DFT results

PET-MAD-S 1.6+D3(BJ) (machine-learned potential) run on AgNaTe [Cmme, no. 67] finished: polycrystalline shear modulus in the Voigt-Reuss-Hill approximation = 7.27 GPa, E_VRH = 19.34 GPa, νH = 0.331, polycrystalline longitudinal sound velocity = 2.459 km/s, transverse elastic wave velocity in the polycrystal = 1.237 km/s, Debye temperature from elastic constants = 132.8 K
PBEsol run on Ru3WTaTi [P3m1, no. 156] finished: cell volume per atom = 14.8 Å³ per atom
LAK run on ZrAl [P-3m1, no. 164] finished: cell volume per atom = 21.0 Å³ per atom
MACE-MPA-0+D3(BJ) (machine-learned potential) run on PS2 [C2] finished: cell volume per atom = 23.6 Å³ per atom
PET-OMAD-S (machine-learned potential) run on HgBa2AsSb [P2_1/m, no. 11] finished: incompressibility = 29 GPa
HSE06 run on SnCd4S4Te [R3m, no. 160] finished: ΔHf = -0.52 eV/atom
LDA run on rock salt strontium oxide finished: static dielectric constant = 18.2 [experiment: static permittivity = 13]
r2SCAN run on AlZn3Mg2 [R-3m, no. 166], under biaxial strain of +0.8% in the (0001) plane finished: cell parameter a = 5.250 Å, unit-cell parameter c = 12.69 Å, density = 4.469 g/cm^3, nearest-neighbor distance averaged over all atoms = 2.748 Å, shortest Zn–neighbor distance in the first coordination shell = 2.602 Å, largest Zn–ligand distance in the first coordination shell = 2.625 Å